Simulation summary

Ba2NiB2O6 (C2/m, No. 12), (100)-oriented surface, 12.3-Å-thick slab by rMS-RPBEl → electron affinity 1.8 eV